Q: What does r2SCAN meta-GGA give for KBaRuH6 (#119)?
A: The volume is 14.7 Å3/atom.

Task: estimate the r2SCAN+rVV10 result for KCrSe2 (#166).
Answer: volume 23.1 Å3/atom

Task: estimate the r2SCAN meta-GGA result for Sc2MoN4 (#74).
Answer: volume 12.3 Å3/atom

Q: What does r2SCAN+rVV10 give for YAu4P2F (#59)?
A: The volume is 18.8 Å3/atom.